- Nb5Ga4 (P63/mcm), In substituting for Ga (9-fold site), 1 in 16: r²SCAN+SOC (remark: doubtful: it includes the strain energy of another functional's geometry) substitution energy 1.00 eV
- CNbTi2 (C2/m): PET-OMat-S (machine-learned potential) (remark: without LO-TO splitting) ω_max(Γ) 647 cm-1
- InPd2SbTi2 (Fdd2): r²SCAN length of lattice vector a 8.718 Å, cell parameter along the b axis 8.720 Å, cell length c 12.38 Å
- Ca4BiTe2I (I4/mmm), neutral Li interstitial, 32-atom cell, from the pure elements: MS-B86bl (remark: doubtful: it includes the strain energy of another functional's geometry) formation energy E_f 0.85 eV